DFT results

| compound | symmetry | system | functional | ionization energy [eV] |
|---|---|---|---|---|
| ZrTiO4 | I41md | (110) surface, 4.7 Å film | DFT-r2SCAN | 8.0 |
| BaGeAs2 | I-42d | (110) surface, 13.2 Å film | DFT (LDA) | 4.0 |